Calculated properties

| crystal | space group | functional | remark | energy of formation [eV/atom] |
|---|---|---|---|---|
| HfZrMo2O8 | P2/m | DFT-PBE | - | -2.5 |
| hexagonal TiIn | No. 187 | DFT-PBEsol | doubtful: it includes the strain energy of another functional's geometry | 0.0 |